1. I-precovered Ru(0001) (4.9 I per nm²) with adsorbed RuCl2(CO), A = 1.02 nm²: RPBE//rev-vdW-DF2 (remark: the same calculation in rev-vdW-DF2 missed its lab check on clean surfaces; an adsorbed state may be short-lived) change in adsorption energy from the clean surface (positive if weaker) 0.79 eV